First-principles data

1. barium lead hafnium oxide (Ba<sub>2</sub>PbHfO<sub>6</sub>) (#155): HSE06 theoretical least direct gap 2.72 eV, density 8.38 g/cm³, energy above competing phases 0 meV/atom
2. CdGeO<sub>3</sub> (cadmium metagermanate) (#15): HSE06 theoretical least direct gap 3.48 eV, density 5.87 g/cm³, energy above competing phases 1 meV/atom [experimental value: density = 5.7 g/cm³ (diopside type, direct density measurement)]